DFT results

cubic cesium potassium rhodium chloride Cs$_{2}$KRhCl$_{6}$ in #225, neutral cesium-site vacancy (V$_{Cs}$), 40 atoms per supercell
functional: r²SCAN
mean outward NN displacement Δr around the defect: 0.160 angstrom
greatest distance moved by any host atom: 0.232 angstrom